With ωB97M-V/SMD//B3LYP-D4, we obtain for the aqueous cleavage of the Ge-Ge bond of GeH2(GeH3)-GeH3 (a cluster model of germanium) by F⁻ (no further explicit waters, etchant at 1 mol/L, direct path with no adduct) (remark: this method missed its lab check; the change with temperature is unreliable; rough, as its top isn't a saddle; with so few waters the barrier may be far off; ωB97M-V's barriers for Ge and SiGe are far above those from measured etch rates) a free energy of activation ΔG_act (80 °C, max. rise from reactants or any prior minimum) of 62.9 kJ/mol and a log10 of the per-bond transition state theory rate in s⁻¹ at 80 °C in 1 M etchant of 3.6.